We ran HSE on a vacancy of Si in diamond cubic Si (space group Fd-3m) (charge -1, spin 1/2, about C2v symmetry, nucleus: Si with 4 Si at 2.36 to 2.40 Å, 2.4 Å from the atom with the most spin, mean of 2 alike) (remark: not the lowest state that a search found; the ground state is unsure; the isotropic part lacks core polarization) and found that its principal ²⁹Si hyperfine value (smallest in size) is -33.8 MHz, its principal ²⁹Si hyperfine value (middle in size) is -35.7 MHz and its principal ²⁹Si hyperfine value (largest in size) is -51.8 MHz.